[HSE06 (relaxed in HSE06)] N_O defect in amorphous InGaZnO4 with a low mass density of 5.53 g cm⁻³, at an O site originally bonded to Zn at 1.84 Å, Zn at 1.87 Å, In at 2.11 Å (remark: a learned potential made the glass; not checked against measurements, and a related check on crystals missed; one site in one model; may include the glass's own relaxation; the glass itself moved as HSE06 relaxed it): U_eff = -0.05 eV